Ni at the Σ3 (112)[1-10] symmetric tilt grain boundary in fcc Rh, one solute atom per 0.71 nm²; r2SCAN meta-GGA (remark: not checked against measurements); E_seg^FS (substitutional site in bulk Rh → as-cleaved surface site, negative = bound) -0.21 eV
Pd at the Rh/SiO2 coincidence phase boundary, (111) plane of Rh against the O-terminated (0001) plane of α-quartz SiO2, interfacial solute density of one atom per 0.81 nm², 13:4 surface cells in coincidence at 13.9°, SiO2 side strained by -1.5% and -1.5%; r2SCAN meta-GGA (remark: not checked against measurements; an idealized interface, with no sites tried inside the SiO2; the host has moments that may be an artifact; the fracture surfaces are metastable; the bare oxygen-rich face may have a lower form); surface segregation energy E_seg^surf relative to substitution in bulk Rh, solute on the Rh fracture surface (negative if bound) -1.05 eV